DFT results

Calculations on dissociative electron attachment to gas-phase MoO2Cl(OH) yielding Cl⁻ and MoO2(OH) with B2GP-PLYP-D3(BJ)//ωB97X-D3(BJ) (remark: not checked against measurements) yield a 0 K thermochemical threshold energy of 0.90 eV. Calculations on the gas-phase dissociative electron attachment e⁻ + SiMe3(NHMe) → SiMe3⁻ + NHMe with r²SCAN-D4//ωB97X-D3(BJ) (remark: not checked against measurements) yield a 0 K thermochemical threshold energy of 3.32 eV. Calculations on the gas-phase dissociative ionization e⁻ + PHMe → PMe + H⁺ + 2 e⁻ with r²SCAN-D4//ωB97X-D3(BJ) (remark: not checked against measurements) yield a 0 K thermochemical threshold energy of 16.75 eV. With ωB97M-V//ωB97X-D3(BJ), we obtain for the gas-phase dissociative ionization e⁻ + SiF3(OtBu) → SiF3 + OtBu⁺ (rearranged) + 2 e⁻ (remark: not checked against measurements) a 0 K thermochemical threshold energy of 11.37 eV. With PBE0-D3(BJ)//ωB97X-D3(BJ), we obtain for the gas-phase dissociative electron attachment e⁻ + GaH(NEtMe) → GaH⁻ + NEtMe (remark: not checked against measurements) a 0 K thermochemical threshold energy of 1.40 eV. Calculations on the gas-phase ion-pair formation e⁻ + AsH2(OMe) → AsH(OMe)⁺ + H⁻ + e⁻ with B2GP-PLYP-D3(BJ)//ωB97X-D3(BJ) (remark: not checked against measurements) yield a 0 K thermochemical threshold energy of 10.24 eV. Calculations on the SnH2⁻ + SiH3 channel of dissociative attachment to SnH2(SiH3) in the gas phase with ωB97M-V//ωB97X-D3(BJ) (remark: not checked against measurements) yield a 0 K thermochemical threshold energy of 0.61 eV. Calculations on the gas-phase ion-pair dissociation e⁻ + WS2 → WS⁺ + S⁻ + e⁻ with ωB97M-V//ωB97X-D3(BJ) (remark: not checked against measurements; a ground state's spin is unsure) yield a 0 K thermochemical threshold energy of 10.51 eV.